DFT results

When the aqueous-phase reaction between H2O2 and SiH3(GeH3) forming H2O and SiH3(OGeH3) (undissociated species, c = 1 mol/L, pure H2O as implicit solvent only) is calculated with ωB97M-V/SMD//B3LYP-D4 (remark: checked against only a few measurements), the G(products) − G(reactants) at 25 °C is -427.3 kJ/mol and the reaction electronic energy is -441.3 kJ/mol.
When the reaction MoO2Cl2 → MoO2Cl2* (between the inhibitors) at a full inhibitor layer of butylphosphonic acid (bound by BuPO3H2 → PC4H10O3* + ½ H2; 5.4 per nm²), less one molecule per cell, on W (110), bare (lateral cell area: 1.48 nm²) is calculated with optB88-vdW//r2SCAN+rVV10 (remark: not checked against measurements; the adsorbed precursor is ionized, so this holds only at about one per cell; the inhibitors move aside, over an unknown barrier; the reference layer relaxed to a lower form; the top may be a constrained point on the way into the layer), the activation energy from the adsorbed state is 0.71 eV.
When aqueous Ge–N bond cleavage by HF and H3O⁺ in the Ge(OH)3-NH2 cluster model of an oxidized germanium nitride surface (associative reaction path, 1 M etchant as a preformed complex, 3 added explicit waters) is calculated with r2SCAN-D4/SMD//B3LYP-D4 (remark: this method missed its lab check), the Gibbs energy change ΔG for forming the prereaction complex from the separated reactants at 25 °C is -21.2 kJ/mol, the G_rel of the intermediate (adduct, 25 °C, separated reactants as reference) is -65.6 kJ/mol, the Gibbs free energy of TS2 (Ge–N bond cleavage) relative to the separated reactants at 25 °C is -7.9 kJ/mol and the ΔG(separated reactants → product complex) at 25 °C is -71.5 kJ/mol.
We ran ωB97X-D3(BJ) on gas-phase ligand exchange between ZrF4 and AlH3 to form ZrHF3 and AlH2F and found that its length of the new zirconium–hydrogen bond in the first reaction product is 1.85 Å, its BO_Mayer(Zr–H) of the new bond in product 1 is 0.97, its partial atomic charge (Hirshfeld) on Zr in product 1 is 0.95 e, its length of the newly formed Al–F bond in the second product is 1.66 Å, its Al–F Mayer bond order in the second product (new bond) is 1.08 and its q(Al) (Hirshfeld, second product) is 0.61 e.